Calculated properties

reaction Ru(tmm)(CO)3* → Ru(CO)3* + tmm* on Ru(0001) precovered with 3.1 tmm per nm², 1.59 nm² cell, tmm: trimethylenemethane
functional: r2SCAN+rVV10//rev-vdW-DF2
remark: the same calculation in rev-vdW-DF2 missed its lab check on clean surfaces' barriers; only an estimate, as no saddle converged; it binds differently on the clean surface; the clean surface's value is doubtful
transition-state energy relative to that on the clean surface, both referenced to the gas phase: 4.76 eV